compound, symmetry, case, method, remark, result
Ca4In4AsP3, Pm, -, SG4, -, density of states within about 0.4 eV of the Fermi energy 0.256 states/eV per atom
Zr2FeCo, P4/mmm, -, SCAN, -, density of states within about 0.2 eV of the Fermi energy 0.482 states/eV per atom; mean Fermi velocity ⟨vF⟩ 5.341 10⁵ m/s; spin polarization near the Fermi level 40.61 %; largest local spin magnetic moment μ_spin 1.312 μB
MgTaAu6, P4/mmm, -2.4% (100) biaxial strain, DFT-PBEsol, -, calculated E_gap 0.00 eV
Ti6In2O, Fm-3m, -, SCAN, doubtful: it includes the strain energy of another functional's geometry, total-energy difference E − E_P-3m1 17.37 meV atom⁻¹
MoCd6, Fm-3m, -, SCAN+rVV10, -, cell volume per atom 20.9 Å3/atom
ordered Ta2Al0.5Ga0.5, Cmmm, -, LAK, -, spectral reflectance at 589 nm 52.20 %; n at 589 nm 3.572; 589 nm extinction coefficient 2.998; n at 193 nm 1.651; 193 nm extinction coefficient 2.419
LaCoZn3, Pm-3m, -, SevenNet-l3i5 (machine-learned potential), -, E_f -0.12 eV per atom
SnZnS2, P63mc, -, r²SCAN+rVV10, -, mh* (harmonic average over directions) 0.649 m_e